Computed values

clean (110) facet of Mo, reaction HfCpCl3 → C5H4Cl3Hf* + H* (by C-H scission; HfCpCl3 = trichloro(cyclopentadienyl)hafnium), 1.12 nm² cell, gas at 10 Pa | transition-state theory on rev-vdW-DF2//r²SCAN+rVV10 (remark: this method missed its lab check on sticking probabilities; a lower path may exist; other bonds change too; the adsorbed molecule has a nearly broken bond; with estimated vibrations) | Arrhenius activation energy for reaction from the adsorbed state (250 °C): 0.41 eV | common logarithm of the forward reaction rate coefficient (per second, from the adsorbed state) at 250 °C: 9.2
Zr(NEt2)4 adsorbed on α-cristobalite SiO2(101) with 4.9 single silanols per nm², coverage 0.61 per nm², intact | r²SCAN+rVV10 (remark: at best metastable, as a reacted form is lower in r2SCAN+rVV10) | Bader charge on the adsorbate (net, positive for electron loss): 0.14 e | vacuum level shift upon adsorption: -0.81 eV
amorphous HfO2 with 6.7 OH per nm², (cyclopentadienyl)tris(dimethylamido)hafnium adsorbed on a full inhibitor layer of trichloro(propyl)silane (bound by Si(nPr)Cl3 + H* → SiC3H7Cl2* + HCl; 2.5 per nm²), less one molecule per cell,, 1.19 nm² cell, gas at 10 Pa | transition-state theory on HSE06-D3(BJ)//r²SCAN+rVV10 (remark: not checked against measurements; one patch of a glass that a learned potential made; with estimated vibrations) | log10(equilibrium coverage) of the molecularly adsorbed species at 250 °C, as a fraction of sites and with reactions neglected: -4.1
Si(100)-(2×1):H with one H per dimer atom, reaction Si-H* + HfCpCl3 → Si-Cl* + HfH(C5H5)Cl2 (HfCpCl3 = trichloro(cyclopentadienyl)hafnium), 1.18 nm² cell, gas at 10 Pa | transition-state theory on ωB97M-V//r²SCAN+rVV10 (remark: r2SCAN+rVV10 missed its lab check on sticking probabilities) | Arrhenius activation energy for reaction from the adsorbed state (250 °C): 1.22 eV | common logarithm of the forward reaction rate coefficient (per second, from the adsorbed state) at 250 °C: 0.1 | base-10 logarithm of the reverse rate coefficient in s⁻¹ at 250 °C: 8.8 | log10 of the probability of reaction per gas-surface collision at 250 °C: -12.5
a-InGaZnO₄ obtained at a quenching rate of 270 K ps⁻¹, Zn atom (bonded to 4 O at 1.88 to 2.13 Å), defect-free, quenched sample 4 | r²SCAN with semicore states (remark: such values missed their lab check; a learned potential made the glass) | C_Q (e²qQ/h) of ⁶⁷Zn: -25.3 MHz
reaction CH2C* → CH2* + C* on Si-terminated ZrSi2(021) (axes c < a < b) | rev-vdW-DF2 (remark: not checked against measurements) | surface reaction energy ΔE, each adsorbate in its own cell: -0.33 eV
anatase titania in I4₁/amd, #141, Mg at the Ti position adjacent to H at an interstitial site (Mg_Ti–Hᵢ), in its lowest form at each charge | DD-r²SCAN (remark: not checked against measurements) | relaxation volume in charge state -1 with the Fermi level at the valence band maximum: 4.6 Å³ | trace of the relaxation volume tensor for q = -1, EF at the CBM: 4.9 Å³ | sensitivity of the defect formation energy to biaxial tensile strain in the (001) plane, charge state -1, electron chemical potential at the VBM: -158 meV/% | strain sensitivity of the defect formation energy under [100] uniaxial tensile stress, signed minimum over orientations (q = -1, Fermi level at VBM): -91 meV/% | max ∂E_form/∂ε for [100] uniaxial stress, tension positive, maximum taken over orientations, charge state q = -1, εF = VBM: -36 meV/%
Zr at the Σ5 (001) twist grain boundary in fcc Rh, one solute atom per 0.72 nm² | r2SCAN (remark: this method missed its lab check) | segregation energy at the most stable site, relative to a substitutional site in bulk Rh (negative = favorable segregation): -0.54 eV
GaCl3 adsorbed on bare Cu(111), coverage 1.14 per nm², reacted: split into GaCl (on Cu) and 2 × Cl (on Cu), 2 Ga-Cl bonds opened | r²SCAN+rVV10 | non-local dispersion part of the adsorption energy: -0.53 eV
COH(a) → CO(a) + H(a) on the Si-terminated (111) face of NiSi₂ | rev-vdW-DF2 (remark: this method missed its lab check) | activation energy from the adsorbed reactant: 0.53 eV
amorphous Si₃N₄ surface with 4.3 NH₂ nm⁻² and 4.3 NH nm⁻², triethylaluminium adsorbed, 1.16 nm² cell, gas at 10 Pa | transition-state theory on rev-vdW-DF2//r²SCAN+rVV10 (remark: not checked against measurements; one patch of a glass that a learned potential made; the slab has a lower form) | log10(equilibrium coverage) of the molecularly adsorbed species at 250 °C, as a fraction of sites and with reactions neglected: -0.7
clean (0001) facet of Ru, tetrakis(dimethylamido)hafnium adsorbed on a full inhibitor layer of thiophene (bound by thiophene → C4H4S*; 2.5 per nm²), less one molecule per cell,, 1.57 nm² cell | rev-vdW-DF2//r²SCAN+rVV10 (remark: not checked against measurements) | non-dissociative adsorption energy (negative if bound): -1.18 eV
free pair of neutral carbon and osmium atoms, lowest electronic state found, relative to the separate atoms | scalar-relativistic ωB97M-V (remark: not checked against measurements; lacks spin-orbit coupling, which matters here) | interaction energy ΔE_int at 0.8 Å: 123.1 eV | interaction energy ΔE_int at 0.9 Å: 68.08 eV | interaction energy ΔE_int at 1 Å: 36.39 eV | interaction energy ΔE_int at 1.1 Å: 17.91 eV | interaction energy ΔE_int at 1.2 Å: 6.797 eV | interaction energy ΔE_int at 1.3 Å: 0.244 eV